Q: What does PET-OMat-S+D3(BJ) (machine-learned potential) give for KScS$_2$ in P-3m1?
A: The Hill shear modulus is 31.60 GPa, the Young's modulus (Voigt–Reuss–Hill average) is 79.06 GPa, the elastic stiffness coefficient c$_{11}$ is 97.93 GPa, the elastic stiffness coefficient c$_{12}$ is 32.62 GPa, the elastic stiffness coefficient c$_{13}$ is 25.56 GPa and the elastic stiffness coefficient c$_{33}$ is 113.2 GPa.

Q: What does PBEsol give for CoAlGe in P4/nmm?
A: The elastic stiffness coefficient c$_{13}$ is 87.08 GPa, the elastic stiffness coefficient c$_{33}$ is 320.1 GPa, the elastic stiffness coefficient c$_{44}$ is 61.49 GPa, the maximum site-projected spin moment is 0.400 μB, the Poisson's ratio (Hill) is 0.275 and the longitudinal wave speed c$_L$ in a polycrystal is 6.026 km s⁻¹.

Task: estimate the PBEsol result for Ba$_3$HfSnPbO$_9$ in P3m1.
Answer: static dielectric constant 34.0

Task: estimate the r2SCAN result for In$_3$AlAs$_2$Sb$_2$ in Pmm2 ([010] axis strained uniaxially by +1%).
Answer: V/N 30.3 Å^3/atom

Q: What does r2SCAN give for Zr$_2$Hf$_3$Ir in R-3m (cell parameters taken from Zr$_2$Ti$_3$Ir)?
A: The ρλ figure of merit for c-axis transport is 13.08 10⁻¹⁶ Ω m².

Q: What does PBEsol give for ordered Al$_{0.25}$Ga$_{0.75}$P in P3m1?
A: The lowest zone-centre optic mode frequency (negative when imaginary) is 63.15 cm-1.

Q: What does HSE06 give for silver orthotellurate in R-3?
A: The theoretical smallest valence-to-conduction band gap at the same k-point is 1.809 eV.

Q: What does BEEF-vdW give for NaAlTe$_2$ in P-3m1?
A: The V/N is 27.8 Å^3/atom.

Task: estimate the PBEsol result for V$_2$IrC in R-3m.
Answer: intrinsic resistivity at 300 K 21.6 μΩ-cm

Q: What does PET-MAD-S 1.6 (machine-learned potential) give for Ta$_2$NbIr in Fm-3m (remark: without LO-TO splitting)?
A: The highest Γ-point phonon frequency is 231 cm-1.

Task: estimate the rVV10 result for HfSeH2 in R-3m.
Answer: incompressibility 57 GPa

Task: estimate the rMGGAC result for CsZnP in P-6m2 (remark: doubtful).
Answer: electron effective mass 0.40 m_e

Q: What does HSE06 give for barium hexafluorostannate in R-3m ([11-20] axis strained uniaxially by +1%)?
A: The theoretical smallest valence-to-conduction band gap at the same k-point is 7.604 eV, the ΔE vs. the undeformed cell is 0.258 meV per atom and the longitudinal stress in uniaxial tension (+) or compression (−) is 0.530 GPa.

Task: estimate the r2SCAN+D3(BJ) result for HOF in P2$_1$2$_1$2$_1$ (P = 4 GPa).
Answer: lowest zone-centre optic mode frequency (negative when imaginary) 108.5 cm-1

Q: What does vdW-DF-cx give for rhombohedral perovskite lanthanum aluminium oxide (-3% (0001) biaxial strain)?
A: The ΔE vs. the undeformed cell is 28.97 meV per atom and the average of the two in-plane principal stresses (tension taken as positive) is -14.54 GPa.

Q: What does r2SCAN give for Na$_2$SiSO$_6$ in R3 (remark: without LO-TO splitting)?
A: The highest Γ-point phonon frequency is 907 cm-1.